Simulation summary

r2SCAN gives C on Si sites at the coincidence-matched interface of Ta-terminated WC-type TaN(0001) with B20 CoSi(001) (most compressed Si site substituted (one solute per 1.54 nm²), 8:21 commensurate cells, misorientation 0°, TaN strains -0.5% and -1.5%) (remark: not checked against measurements; an idealized interface, with no sites tried inside the TaN; r2SCAN probably overstates its magnetism; may not be fully relaxed; the host has moments that may be an artifact; the interface was relaxed in a higher electronic state) an impurity segregation energy with respect to a substitutional lattice site in bulk CoSi (negative if bound) of -0.97 eV.